Simulation summary

Crystal & Symmetry & Functional & Result \\
\hline
LuPtP & #187 & r2SCAN & per-atom electron population of the occupied Lu(5d) states 2.1; DOS-weighted average of E − E$_F$ over occupied Lu 5d states -3.49 eV; per-atom electron population of the occupied Lu(4f) states 14; DOS-weighted average of E − E$_F$ over occupied Lu 4f states -5.21 eV; per-atom electron population of the occupied Pt(5d) states 8.9; DOS-weighted average of E − E$_F$ over occupied Pt 5d states -4.20 eV \\
MnRhTeO$_6$ & #163 & r2SCAN+U & per-atom electron population of the occupied Te(5p) states 1.2; DOS-weighted average of E − E$_F$ over occupied Te 5p states -6.72 eV; per-atom electron population of the occupied O(2p) states 5.0; DOS-weighted average of E − E$_F$ over occupied O 2p states -3.99 eV \\
AgGa$_2$Te$_3$I & #8 & r2SCAN+rVV10 & per-atom electron population of the occupied Ag(4d) states 9.9; barycentre of the filled part of the Ag 4d band referenced to the valence band edge E$_v$ -4.01 eV; per-atom electron population of the occupied Ga(4s) states 1.1; barycentre of the filled part of the Ga 4s band referenced to the valence band edge E$_v$ -7.53 eV; per-atom electron population of the occupied Ga(4p) states 1.9; per-atom electron population of the occupied Te(5s) states 1.7 \\
ScGaSn$_2$ & #123 & r2SCAN & per-atom electron population of the occupied Sc(3d) states 1.9; DOS-weighted average of E − E$_F$ over occupied Sc 3d states -2.17 eV; per-atom electron population of the occupied Ga(4s) states 1.4; DOS-weighted average of E − E$_F$ over occupied Ga 4s states -5.49 eV; per-atom electron population of the occupied Ga(4p) states 2.0; DOS-weighted average of E − E$_F$ over occupied Ga 4p states -3.74 eV \\
YFe$_2$ & #141 & r2SCAN & per-atom electron population of the occupied Y(4d) states 2.4; DOS-weighted average of E − E$_F$ over occupied Y 4d states -1.73 eV; per-atom electron population of the occupied Fe(3d) states 6.8; DOS-weighted average of E − E$_F$ over occupied Fe 3d states -2.05 eV \\
CaVAs$_2$O$_7$ & #14 & r2SCAN+U & per-atom electron population of the occupied V(3d) states 3.0; barycentre of the filled part of the V 3d band referenced to the valence band edge E$_v$ -3.23 eV; per-atom electron population of the occupied As(4s) states 0.9; barycentre of the filled part of the As 4s band referenced to the valence band edge E$_v$ -8.36 eV; per-atom electron population of the occupied As(4p) states 1.4; barycentre of the filled part of the As 4p band referenced to the valence band edge E$_v$ -5.43 eV \\
ordered Hf$_{0.5}$Ti$_{2.5}$In$_2$ & #123 & r2SCAN & per-atom electron population of the occupied In(5p) states 2.5; DOS-weighted average of E − E$_F$ over occupied In 5p states -3.25 eV \\
CeEu2Si4 & Immm & r2SCAN & per-atom electron population of the occupied Eu(4f) states 6.8; DOS-weighted average of E − E$_F$ over occupied Eu 4f states -0.42 eV; per-atom electron population of the occupied Si(3p) states 2.8; DOS-weighted average of E − E$_F$ over occupied Si 3p states -3.36 eV \\